DFT results

| Compound | Symmetry | System | Method | Remark | Result | experiment |
|---|---|---|---|---|---|---|
| Y5ScIr3Pd3 | No. 44 | - | MACE-MPA-0 (machine-learned potential) | - | volume 20.3 Å³ per atom | - |
| TiWMoCo | No. 44 | - | vdW-DF-cx | - | density of states within about 0.2 eV of the Fermi level 0.991 states/eV per atom; mean Fermi velocity 3.157 10⁵ m/s; spin polarisation near the Fermi level 11.61 %; largest spin moment on one atom 1.086 μB | - |
| ordered RhIn0.25Al0.75 | No. 123 | - | AM05 | - | density of states within about 0.2 eV of the Fermi level 0.348 states/eV per atom | - |
| Sb4SSe3Te2 | No. 160 | biaxially strained by -1% in the (0001) plane | r2SCAN+rVV10 | - | hole mass (harmonic mean over directions) 2.209 m_e | - |
| zeta′-Au5Sn | - | biaxially strained by +3% in the (0001) plane | HISS+SOC | - | calculated band gap 0.00 eV | unstrained Au5Sn (R32): band gap 0 eV (a metal, no gap) |
| SmYCo | No. 71 | - | DFT-PBEsol | doubtful | net magnetic moment 1.99 μB per atom | - |
| Ti2ReIr2CoAl2 | No. 115 | - | DFT-PBEsol | without LO-TO splitting | highest zone-center phonon frequency 387 cm⁻¹ | - |
| ZrAgSn | No. 189 | - | DFT (LDA) | - | formation energy -0.25 eV per atom | - |